Task: estimate the r2SCAN result for an O atom (bonded to 2 In, 1 Ga and 1 Zn; 3.86 Å from the defect) at an O vacancy (charge +2; the missing O was bonded to 1 In and 3 Zn; nearest metals Zn at 2.0 Å, Zn at 2.1 Å, In at 2.3 Å, Zn at 2.6 Å and In at 3.2 Å) in amorphous InGaZnO₄ (a-InGaZnO₄) (remark: such values missed their lab check; a learned potential made the glass).
Answer: ¹⁷O quadrupole coupling constant (C_Q) 1.49 MHz and η (EFG) 0.52